Computed values

Cs2PbGeCl6 (space group Fm-3m) was studied in r2SCAN+rVV10, where its energy above hull equals 23 meV/atom, its cohesive energy equals 3.35 eV/atom, its density equals 3.94 g/cm³ and its formation energy with spin-orbit coupling equals -1.665 eV/atom.
MnTiO4 (space group No. 14) was studied in HSE, where its computed least direct gap equals 2.39 eV.
C18H12N2S2 (space group No. 5) was studied in r2SCAN+rVV10, where its mean Bader basin volume (C) equals 10.9 Å³, its mean Bader basin volume (H) equals 6.4 Å³, its mean Bader basin volume (N) equals 16.8 Å³ and its mean Bader basin volume (S) equals 24.5 Å³.
Within r2SCAN+rVV10, YCuGeTe3 (space group Pnma) is found to have a nearest neighbours (Cu–Te) of 2.56 Å, a nearest neighbours (Cu–Ge) of 2.63 Å and a nearest neighbours (Y–Te) of 3.09 Å.